Calculated properties

crystal  space group  system  theory  result
ordered W0.25Mo0.75Te2  Imm2  -  rVV10  longest distance from W to its first shell of neighbours 2.769 Å
AgInW2O8  P2/c  (001)-plane biaxial strain: -0.8%  DFT-r2SCAN  longest distance from W to its first shell of neighbours 2.203 Å; strain normal to the (001) plane 0.640 %